Calculated properties

CsHgF5 (Imma) / r2SCAN meta-GGA / plasma frequency: 0.93 eV / rms Fermi velocity: 1.23 ×10⁵ m/s / resistivity times mean free path: 79.7 ×10⁻¹⁶ Ω m² / lowest plasma frequency: 0.61 eV / highest plasma frequency: 1.34 eV / resistivity times mean free path along best axis: 44.2 ×10⁻¹⁶ Ω m²
CoNi2 (Immm) / r2SCAN meta-GGA / energy of formation: -0.01 eV per atom
YSc2MgO (P4/mmm) / r2SCAN meta-GGA / volume: 19.5 Å³ per atom
Ba8Sb3AsBr4 (R-3m) / r2SCAN+rVV10 / electrons per atom (filled shells, Ba 5p): 6.0 / band centre from the valence band top (filled shells, Ba 5p): -13.27 eV / electrons per atom (filled shells, Sb 5s): 1.8 / band centre from the valence band top (filled shells, Sb 5s): -7.31 eV / electrons per atom (filled shells, Sb 5p): 5.0 / band centre from the valence band top (filled shells, Sb 5p): -0.49 eV
Tl2UV2S6 (C2/m) / r2SCAN meta-GGA / nearest neighbours (V–S): 2.43 Å / nearest neighbours (U–S): 2.62 Å / nearest neighbours (Tl–S): 3.15 Å
La2MgIn9 (P4/mmm) / r2SCAN meta-GGA / quadrupole coupling size (Mg): 0.236 MHz / highest NQR line (Mg): 0.071 MHz
CsK2VBr8 (P2/m) / r2SCAN+rVV10 / electrons per atom (filled shells, Br 4p): 5.4 / band centre from the Fermi level (filled shells, Br 4p): -2.27 eV
Ba2LaSnSe5 (Cmc21) / r2SCAN+rVV10 / states at Fermi level with spin-orbit coupling: 0.06 per eV per atom
TiFeAl (Pnma) / r2SCAN meta-GGA / mean Bader basin volume (Ti): 11.0 Å³ / mean Bader basin volume (Fe): 19.9 Å³ / mean Bader basin volume (Al): 11.6 Å³
LaCu7O12 (Im-3) / r2SCAN meta-GGA / electron density of states mass: 9.0 m_e / effective density of conduction states at 300 K: 6.8e+20 per cm³ / distance to the next conduction band of its spin: 0.00 eV / hole mass: 1.2 m_e / hole density of states mass: 2.8 m_e / effective density of valence states at 300 K: 1.2e+20 per cm³
Sc3PtO (Cmcm) / r2SCAN meta-GGA / energy of formation: -1.89 eV per atom
Sr2Pd4Sn3As (P-4m2) / r2SCAN meta-GGA / electrons per atom (filled shells, As 4s): 1.8 / band centre from the Fermi level (filled shells, As 4s): -11.08 eV / electrons per atom (filled shells, As 4p): 3.8 / band centre from the Fermi level (filled shells, As 4p): -3.27 eV
Zn2Ga2O5 (R3m) / HSE06 hybrid DFT / calculated band gap: 3.01 eV
Ba2LaHfO6 (C2/m) / r2SCAN meta-GGA / plasma frequency: 1.78 eV / rms Fermi velocity: 1.78 ×10⁵ m/s / resistivity times mean free path: 30.0 ×10⁻¹⁶ Ω m² / lowest plasma frequency: 1.62 eV / highest plasma frequency: 1.96 eV / resistivity times mean free path along best axis: 25.8 ×10⁻¹⁶ Ω m²
C8H8Ag2N6O7S (Cc) / r2SCAN+rVV10 / mean Bader charge (Ag): 0.68 e / mean Bader charge (C): 0.55 e / mean Bader charge (O): -0.66 e / mean Bader charge (N): -0.56 e / mean Bader charge (H): 0.25 e / mean Bader charge (S): 0.24 e
Na3La2PuS6 (C2/m) / HSE06 hybrid DFT / calculated band gap: 2.53 eV